DFT results

Ta2MnFe (space group P4/mmm)
functional: LDA
magnetic moment: 0.17 μB per atom

C14 HfFe2, on the lattice of TiFe2
functional: PBE
magnetic moment: 0.84 μB per atom
measured: unstrained HfFe2 (MgCu2 type, Fd-3m): saturation moment per atom 0.973 μB

Sr2FeO3F (space group P4/nmm), +1% biaxial strain in the (001) plane, other dimensions held
functional: r2SCAN
magnetic moment: 0.69 μB per atom

Cr2HfZrN4 (space group Cmmm), -1.5% biaxial strain in the (001) plane
functional: PBE
magnetic moment: 0.71 μB per atom